Calculated properties

crystal & symmetry & case & theory & result \\
\hline
orthorhombic Al$_3$BAs$_4$ & Pmm2 & constrained to the Al$_3$BP$_4$ lattice & HSE06 & computed smallest valence-to-conduction band gap at the same k-point 1.221 eV \\
orthorhombic MgLu$_2$O$_4$ & Cmce & constrained to the MgLa$_2$O$_4$ lattice & HLE17 & computed energy gap 4.34 eV \\
TaWMo2S8 & P3m1 & +1% biaxial strain in the (0001) plane & HISS & computed energy gap 0.00 eV \\
orthorhombic MgHg$_2$S$_3$ & Cmc2$_1$ & - & r²SCAN & reciprocal of the direction-averaged inverse hole effective mass 0.397 m₀ \\
FrCsAgAlCl6 & F-43m & - & PBEsol & computed smallest valence-to-conduction band gap at the same k-point 2.058 eV \\
trigonal discandium carbide (Sc$_2$C) & P-3m1 & +0.5% (0001) biaxial strain & LDA & density of states within about 0.2 eV of the Fermi energy 0.976 states/eV per atom; average v$_F$ 2.030 10⁵ m/s \\
tetragonal ZrTa$_3$Ge$_2$ & I4mm & - & PBEsol & lowest q = 0 optical phonon frequency ν$_{opt}$ (minus sign if imaginary) 89.30 cm-1 \\
trigonal VHf$_2$S$_3$Se$_3$ & P3m1 & constrained to the VPt$_2$S$_3$Se$_3$ lattice & rVV10+SOC & computed energy gap 0.00 eV \\